DFT results

## TlLaMg (space group P-62m, No. 189)
GGA-PBE results
compression modulus: 46 GPa

## In3Ag2CuNi6 (space group P-6m2, No. 187)
PET-OMat-S (machine-learned potential) results
compression modulus: 108 GPa

## ordered K2Se1.5S1.5 (space group P1, No. 1)
PET-MAD-S 1.6 (machine-learned potential) results
compression modulus: 17 GPa

## ordered CdTe0.75Se0.25 (space group P-43m, No. 215)
bond-order (force field) results
compression modulus: 40 GPa